Simulation summary

At the optB86b-vdW level, Mo2Ti2SeTe7 (P3m1, trigonal) (-0.8% (0001) biaxial strain) shows a DOS within ~0.4 eV of EF of 0.503 states/eV per atom.
At the PBE level, VMo2N3 (P-3m1) shows a DOS within ~0.4 eV of EF of 0.490 states/eV per atom and a ΔE vs. P-6m2 order of -11.74 meV per atom.
At the rev-vdW-DF2 level, V4SeTe7 (P3m1, trigonal) (with the lattice vectors of Mo4SeTe7) shows a DOS within ~0.4 eV of EF of 0.628 states/eV per atom, a near-EF spin polarization of -16.20 % and a maximum spin magnetic moment on a single atom of 0.848 Bohr magnetons.
According to PBE, Ru2Sc2AsP (P-6, hexagonal) has a DOS within ~0.4 eV of EF of 0.381 states/eV per atom.
At the WC level, the Fe-Pt-Ni compound FePtNi2 (P2/m, monoclinic) (+2.25% (010) biaxial strain) shows a DOS within ~0.4 eV of EF of 0.944 states/eV per atom, a near-EF spin polarization of -48.88 % and a maximum spin magnetic moment on a single atom of 2.983 Bohr magnetons.
According to revPBE, the W-Ru-Al compound W3Ru8Al (R3m, rhombohedral) (with the lattice vectors of Nb3Ru8Al) has a DOS within ~0.4 eV of EF of 1.199 states/eV per atom.
At the PBE level, the hafnium zirconium nitride HfZr7N8 (I4/mmm, tetragonal) (+2% [100] uniaxial strain) shows a DOS within ~0.4 eV of EF of 0.333 states/eV per atom, an E(ε) − E(0) of 7.318 meV per atom and a uniaxial stress (+ tensile, − compressive) of 9.371 GPa.
According to PBE, the Ni-Cu-Al compound Ni5Cu3Al4 (P3m1, trigonal) (with the lattice vectors of Ni5Cu3In4) has a DOS within ~0.4 eV of EF of 0.595 states/eV per atom.
At the PBE level, indium (Cmme, orthorhombic) (at 1 GPa) shows a DOS within ~0.4 eV of EF of 0.470 states/eV per atom and an enthalpy difference with respect to the Pm-3m structure of -112.3 meV per atom.
At the LDA level, Pt6Si5 (P21/m) (-3% uniaxial strain along [010]) shows a DOS within ~0.4 eV of EF of 0.165 states/eV per atom.
According to LDA, the niobium tungsten molybdenum selenide NbW2MoSe8 (Pmm2, orthorhombic) (remark: doubtful) has a DOS within ~0.4 eV of EF of 0.266 states/eV per atom.
At the vdW-DF level, CaZr4O8 (R-3m) (on the lattice of CaTi4O8) shows a DOS within ~0.4 eV of EF of 0.268 states/eV per atom.
At the PBEsol level, La2Ni4Zn3Ge3 (P6/mmm) (-1.2% biaxial strain in the (0001) plane) shows a DOS within ~0.4 eV of EF of 0.522 states/eV per atom, an E(ε) − E(0) of 2.780 meV per atom and a ⟨σ∥⟩ (tension positive) of -2.396 GPa.
At the r2SCAN+rVV10 level, the rhenium tungsten molybdenum telluride Re2WMoTe8 (Pm, monoclinic) shows a DOS within ~0.4 eV of EF of 0.361 states/eV per atom.
According to rev-vdW-DF2, Pt2GeSi (Cm) has a DOS within ~0.4 eV of EF of 0.249 states/eV per atom.
At the rSCAN level, the zirconium niobium oxide ZrNb3O8 (Pm, monoclinic) (with the lattice vectors of ZrTi3O8) shows a DOS within ~0.4 eV of EF of 0.319 states/eV per atom.